DFT results

TASK on r2SCAN geometries run on lead-doped InAs (F-43m) with a dopant concentration of 2.8×10²⁰ atoms/cm³ (1.56% of the indium replaced), without spin-orbit coupling, r2SCAN+rVV10 cell size and shape kept as before doping, periodically spaced neutral dopants (remark: not checked against measurements; dopant states pin the Fermi level, so the carrier count is an estimate) finished: Pb-projected weight of the conduction-band edge = 8.2 %, CBM exchange splitting ΔE_ex (minority − majority) = 0.099 eV